{"compound": "amorphous InGaZnO4", "system": "O atom (neighbours Ga at 1.87 Å (which has 4 O), Ga at 2.02 Å (5 O), In at 2.27 Å (6 O), In at 2.45 Å (6 O)), quenched structure 4, no defects, broadening of 1 eV, energy axis shifted so the ZnO peak matches experiment", "method": "r2SCAN with half a core hole", "remark": "not checked against measurements; a learned potential made the glass", "oxygen K-edge photoabsorption cross section at peak 1 of 2 [Mb]": 1.23, "peak absorption cross section at the oxygen K edge (2nd peak out of 2) [Mb]": 0.97}